{"compound": "WF6 adsorbed on fluorinated α-Al2O3(0001), with 5.1 terminal F and 5.1 bridging F per nm²", "system": "coverage 0.73 per nm², intact", "method": "rev-vdW-DF2//r2SCAN+rVV10", "remark": "not checked against measurements", "adsorption energy, defined as E(adsorbate/surface) − E(surface) − E(free adsorbate) [eV]": -0.36}
{"compound": "ZrCl4 adsorbed on α-quartz SiO2(10-10) with 7.6 vicinal silanols per nm²", "system": "molecular adsorption, coverage 0.76 nm⁻²", "method": "rev-vdW-DF2//r2SCAN+rVV10", "remark": "the same calculation in r2SCAN+rVV10 missed its lab check", "adsorption energy, defined as E(adsorbate/surface) − E(surface) − E(free adsorbate) [eV]": -0.80}
{"compound": "Co(iPr-dad)2 adsorbed on Co/Si-terminated CoSi(100) precovered with 0.6 iPr-dad per nm²", "system": "1.56 nm² cell, iPr-dad: 1,4-diisopropyl-1,4-diazabutadiene", "method": "RPBE//rev-vdW-DF2", "remark": "the same calculation in rev-vdW-DF2 missed its lab check on clean surfaces", "energy of adsorption (negative = exothermic) [eV]": 1.09, "change in adsorption energy relative to the clean surface (positive = weaker binding) [eV]": 0.34}
{"compound": "EtCpH* on Rh(100)", "system": "EtCpH: 1-ethylcyclopentadiene", "method": "rev-vdW-DF2", "remark": "this method missed its lab check", "energy of adsorption (negative = exothermic) [eV]": -2.67, "E_f (vs. CH4(g), H2(g)) [eV]": 4.44}